Calculated properties

* the reaction Al(CH3)2Cl* → Al(CH3)2* + Cl* on Al/Sc-terminated Al3Sc(111): optB88-vdW//rev-vdW-DF2 (remark: the same calculation in rev-vdW-DF2 missed its lab check; no saddle, as the path falls straight to the products) E_max(proposed path) − E(adsorbed reactant) 0.13 eV, highest energy on the proposed pathway, relative to the vapour-phase reactant -1.35 eV
* InGaZnO4 (No. 10), nitrogen–nitrogen defect pair (NO–NO), Ga and Zn ordered in rows, charge -1, C1 symmetry, local vibrational mode: the highest of 2: DFT-r2SCAN (remark: its lab check passed, but had no case like this) Δω_harm (¹⁴N → ¹⁵N at both defect N sites) -21.3 cm^-1
* GaAs (No. 216), ordered alloy with Sb on 1 of 8 As sites, neutral Ga8As7Sb cell of symmetry F-43m, in shear on (111) along [11-2], other stresses relaxed: DFT-r2SCAN ΔV/V_0 at shear strain γ = 21% -0.8 %, ΔV/V_0 at shear strain γ = 24.5% -1.1 %, ΔV/V_0 at shear strain γ = 28% -1.7 %, ΔV/V_0 at shear strain γ = 31.5% -2.4 %, ΔV/V_0 at shear strain γ = 35% -3.1 %, ΔV/V_0 at shear strain γ = 38.5% -3.9 %
* Ti(0001) with a terrace F density of 0.8 per nm², etch step *TiF2 + *F → TiF3(g) (the Ti is an adatom, and takes F from the terrace), 1.19 nm² cell: RPBE//r2SCAN+rVV10 (remark: not checked against measurements; its electronic state is in doubt; r2SCAN+rVV10's magnetism here may be an artefact) activation energy barrier 0.61 eV, activation energy of the reverse reaction, measured from an intermediate -0.07 eV
* gaseous Nb(O)H2⁺, triplet, rearranged, cation of: dihydridooxoniobium: ωB97X-D3(BJ) (remark: a ground state's spin is unsure) d(Nb–O) 1.640 Å, minimum Nb-H distance 2.135 Å
* ordered Hf0.5Zr0.5O2 (No. 7), hydrogen–hydrogen defect pair (H_i–H_i), polar orthorhombic phase, Hf and Zr in alternate (001) planes, charge 0, C1 symmetry, local vibrational mode: the highest of 4, mainly a stretch of H-H: PBEsol at r2SCAN's lattice harmonic vibrational frequency 3866 cm^-1
* 4H-SiC, tungsten diffusing interstitially, path: the lowest for long-range travel within one plane, charge 0: DFT-r2SCAN (remark: a rival form or path lies close; not checked against measurements) lowest principal component of the activation elastic dipole tensor, transition state minus the orientation average of the ground state (positive if the crystal expands) -7.9 eV, intermediate principal component of the activation elastic dipole, saddle point minus orientation-averaged ground state (positive if it expands the crystal) 5.6 eV, largest eigenvalue of ΔP_ij = P_ij(saddle) − ⟨P_ij(ground state)⟩ averaged over orientations (positive for lattice expansion) 28.3 eV
* clean C54-TiSi2(001), B atom (bonded to 3 F, and to Si of the surface) of intact adsorbed BF3, coverage 0.64 per nm²: RPBE ΔSCF on r2SCAN+rVV10 geometries (remark: its lab check passed, but had no case like this; the thin slab distorts; the surface is metastable, as it has a lower form) binding energy E_b of the boron 1s level with respect to the Fermi energy after calibration to one experimental line 192.65 eV
* alpha-GeTe (R3m), Ta on Ge's site: DFT-HSE06 (remark: this method missed its lab check on levels) zero-phonon line (ZPL) for electron capture at q = +1 0.44 eV, Franck–Condon shift for electron capture at charge +1 0.08 eV, PL peak position for radiative electron capture by the +1 charge state 0.36 eV, free-to-bound emission linewidth at 300 K (electron capture in charge state +1) 0.15 eV
* otherwise Cl-saturated Si(001)(2×1), reaction Ge2H6(g) → GeH3* + GeH3* (dissociative adsorption) at the two atoms of one dimer (bare Si and bare Si), 2.36 nm² cell: transition-state theory on rev-vdW-DF2//r2SCAN+rVV10 (remark: r2SCAN+rVV10 missed its lab check on barriers; a lower path may exist) decadic logarithm of the rate per available site in 1/s, from the gas phase over the barrier, at 1 Torr and 400 °C 0.5, decadic logarithm of the rate per available site in 1/s, from the gas phase over the barrier, at 1 Torr and 600 °C 0.9, decadic logarithm of the rate per available site in 1/s, from the gas phase over the barrier, at 1 Torr and 800 °C 1.1, decadic logarithm of the rate per available site in 1/s, from the gas phase over the barrier, at 1 Torr and 1000 °C 1.3, log10 of the surface reaction rate constant in s⁻¹, starting from the adsorbed state, at 400 °C 6.3, log10 of the surface reaction rate constant in s⁻¹, starting from the adsorbed state, at 600 °C 7.8
* gas-phase reaction e + Zr(NH2) → NH2⁺ + Zr + 2e: PBE0-D3(BJ)//ωB97X-D3(BJ) (remark: not checked against measurements; a ground state's spin is unsure; an atom's spin-orbit lowering may be too small) thermochemical reaction threshold ΔE(0 K) 15.10 eV
* Ru (Fm-3m), Ni on Ru's site at the coherent twin boundary on (111): DFT-r2SCAN Bader charge on Ni at the site closest to the fault plane 0.02 e, d_min(Ni–X) at the site nearest the fault plane, X = any neighboring atom 2.655 Å, QTAIM charge of Ni at a site remote from the fault 0.02 e, nearest-neighbor distance of Ni far from the fault 2.672 Å, relaxation volume far from the fault -2.5 Å³